At the DFT-r2SCAN level, Ca2CuFeO3Se(100) [P4/nmm, #129] (t_film = 5.7 Å) shows a D(E) averaged from about 0.2 eV below to about 0.2 eV above E_F of 0.137 states/eV per atom and a max. atomic spin moment m_s of 3.787 μB.
At the DFT-r2SCAN level, a (110)-oriented slab of Sc2PtPd (ca. 9 Å thick, outermost palladium exchanged for ruthenium) (remark: doubtful) shows a D(E) averaged from about 0.2 eV below to about 0.2 eV above E_F of 0.562 states/eV per atom.
According to DFT (LDA), Mo2Si3C5(010) [Imm2, #44] (t_film = 22.9 Å) has a D(E) averaged from about 0.2 eV below to about 0.2 eV above E_F of 0.504 states/eV per atom.
At the DFT-r2SCAN level, V3CoNi2Si3(11-20) [P3m1, #156] (t_film = 3.7 Å) (remark: doubtful) shows a D(E) averaged from about 0.2 eV below to about 0.2 eV above E_F of 0.619 states/eV per atom, a spin polarisation of the electronic states near the Fermi level of 24.29 % and a max. atomic spin moment m_s of 2.062 μB.
At the DFT-HSE06 level, La2PtSi2 [C2/m, #12] shows a D(E) averaged from about 0.2 eV below to about 0.2 eV above E_F of 0.368 states/eV per atom.
At the vdW-DF-cx level, BaPdNiGa(11-20) [R3m, #160] (t_film = 8.6 Å) shows a D(E) averaged from about 0.2 eV below to about 0.2 eV above E_F of 0.569 states/eV per atom.
At the SG4 level, NiSn6Bi(110) [C2/m, #12] (t_film = 10.3 Å) shows a D(E) averaged from about 0.2 eV below to about 0.2 eV above E_F of 0.480 states/eV per atom.
According to r2SCAN+SOC, FeCoSi [P-62m, #189] has a D(E) averaged from about 0.2 eV below to about 0.2 eV above E_F of 0.421 states/eV per atom, a max. atomic spin moment m_s of 2.533 μB and a magnitude of the largest atomic orbital magnetic moment of 0.057 μB.
According to DFT-r2SCAN, Ni2CuSb(110) [Fm-3m, #225] (t_film = 6.3 Å) has a D(E) averaged from about 0.2 eV below to about 0.2 eV above E_F of 0.579 states/eV per atom.
At the optB88-vdW level, ZrTi4 [I4/m, #87] shows a D(E) averaged from about 0.2 eV below to about 0.2 eV above E_F of 1.530 states/eV per atom.
According to DFT-PBEsol, the (100) surface of Ti2Pt [I4/mmm] (7.8 Å film) has a D(E) averaged from about 0.2 eV below to about 0.2 eV above E_F of 1.193 states/eV per atom.
At the DFT-PBEsol level, V7W2Mo2(100) [C2/m, #12] (t_film = 16.2 Å) shows a D(E) averaged from about 0.2 eV below to about 0.2 eV above E_F of 1.085 states/eV per atom.
At the DFT-PBEsol level, the (110) surface of HfZrMoIr [F-43m] (6.9 Å film) shows a D(E) averaged from about 0.2 eV below to about 0.2 eV above E_F of 1.167 states/eV per atom.
According to DFT-r2SCAN, VSnO2(11-20) [R-3m, #166] (t_film = 9.1 Å) has a D(E) averaged from about 0.2 eV below to about 0.2 eV above E_F of 0.380 states/eV per atom, a spin polarisation of the electronic states near the Fermi level of 58.39 % and a max. atomic spin moment m_s of 1.938 μB.
At the DFT (LDA) level, SrAuCuGe2 [I-4m2] shows a D(E) averaged from about 0.2 eV below to about 0.2 eV above E_F of 0.317 states/eV per atom.
At the DFT-HSE06 level, SrPt2In2 [C2/m] shows a D(E) averaged from about 0.2 eV below to about 0.2 eV above E_F of 0.323 states/eV per atom.
At the DFT-PBEsol level, the (11-20) surface of Co2Pd2Ni [R3m] (6.5 Å film) shows a D(E) averaged from about 0.2 eV below to about 0.2 eV above E_F of 1.303 states/eV per atom, a spin polarisation of the electronic states near the Fermi level of -67.27 % and a max. atomic spin moment m_s of 1.995 μB.
According to DFT-r2SCAN, CaIr4Si2(001) [P42/mnm, #136] (t_film = 9.6 Å) has a D(E) averaged from about 0.2 eV below to about 0.2 eV above E_F of 0.688 states/eV per atom.
According to HSEsol, a (001) film of CrAl12 (about 8 Å thick, with Ga for the outermost Al) (remark: doubtful) has a D(E) averaged from about 0.2 eV below to about 0.2 eV above E_F of 0.334 states/eV per atom and a max. atomic spin moment m_s of 3.009 μB.
According to r2SCAN+SOC, Pd2Ag2Al(110) [I4/mmm, #139] (t_film = 6.1 Å) (remark: doubtful) has a D(E) averaged from about 0.2 eV below to about 0.2 eV above E_F of 0.256 states/eV per atom.
At the DFT-HSE06 level, CaScSe2 [P4/mmm] shows a D(E) averaged from about 0.2 eV below to about 0.2 eV above E_F of 0.335 states/eV per atom and a mean carrier speed at the Fermi energy of 6.758 10⁵ m/s.
At the DFT-HSE06 level, TiV2C2 [R-3m, #166] shows a D(E) averaged from about 0.2 eV below to about 0.2 eV above E_F of 0.239 states/eV per atom.
At the DFT-PBEsol level, the (10-10) surface of SrAu6Si [R-3m] (9.7 Å film) (remark: doubtful) shows a D(E) averaged from about 0.2 eV below to about 0.2 eV above E_F of 0.334 states/eV per atom.
At the DFT-r2SCAN level, the (10-11) surface of α-Ti [P63/mmc] (19.8 Å film) shows a D(E) averaged from about 0.2 eV below to about 0.2 eV above E_F of 1.233 states/eV per atom.
According to DFT-r2SCAN, TaPd3(100) [P21/m, #11] (t_film = 9.5 Å) has a D(E) averaged from about 0.2 eV below to about 0.2 eV above E_F of 0.575 states/eV per atom.
At the mBEEF level, a (101)-oriented slab of TaIr (around 11 Å thick, {210} surface in the parent cubic setting, substitutional Rh on the outermost Ir sites) shows a D(E) averaged from about 0.2 eV below to about 0.2 eV above E_F of 0.907 states/eV per atom.
At the DFT-PBEsol level, a (0001)-oriented slab of V (vanadium) (with a thickness of about 11 Å) shows a D(E) averaged from about 0.2 eV below to about 0.2 eV above E_F of 1.538 states/eV per atom.
According to HSE12, Pt3Ni(110) [Pmmm, #47] (t_film = 4.4 Å) has a D(E) averaged from about 0.2 eV below to about 0.2 eV above E_F of 0.395 states/eV per atom and a max. atomic spin moment m_s of 1.626 μB.
According to DFT-r2SCAN, the (110) surface of Mo4Cr [I4/m] (4.9 Å film) has a D(E) averaged from about 0.2 eV below to about 0.2 eV above E_F of 0.928 states/eV per atom.
According to DFT-r2SCAN, the (100) surface of Mg2Si [P4/nmm] (6.2 Å film) (remark: doubtful) has a D(E) averaged from about 0.2 eV below to about 0.2 eV above E_F of 0.574 states/eV per atom.
At the DFT-HSE06 level, Au2Cu8Si(100) [C2/m, #12] (t_film = 12.7 Å) shows a D(E) averaged from about 0.2 eV below to about 0.2 eV above E_F of 0.242 states/eV per atom.
At the MS1 level, Pt2B(010) [Fddd, #70] (t_film = 8.6 Å) (remark: doubtful) shows a D(E) averaged from about 0.2 eV below to about 0.2 eV above E_F of 0.355 states/eV per atom.